{"formula": "Zr₂HfTiO₈", "sg": "#71", "xc": "AM05", "remark": "doubtful: it includes the strain energy of another functional's geometry", "mixing enthalpy with respect to Cmmm ZrTiO₄ and Cmmm ZrHfO₄ [meV per atom]": 2.337}